Computed values

Within PBEsol on HSE06 geometries, Ta on Zr's site next to Y on Zr's site in monoclinic ZrO2 in P21/c (charge -1, spin 1/2, about C1 symmetry, nucleus: Zr with 7 O at 2.05 to 2.28 Å, 3.43 Å from the atom with the most spin) (remark: hardly checked against measurements for such a metal; the isotropic part is numerically unsure by about 3 MHz; the isotropic part lacks core polarization) is found to have a ⁹¹Zr Fermi contact term A_iso of -13.8 MHz.